DFT results

tetragonal ordered GaSb₀.₅P₀.₅ (I4̄2d); r²SCAN+rVV10; magnetic moment: 0.0 μB per atom
Li2In2AlGe2As (Imm2); r2SCAN; density: 4.71 g/cm³; energy above competing phases: 51 meV/atom; cohesive energy: 3.12 eV/atom
Sb2Te (C2/m); rev-vdW-DF2; magnetic moment: 0.0 μB per atom
orthorhombic SnRb₅P₃ (Pnma); r²SCANh; magnetic moment: 0.0 μB per atom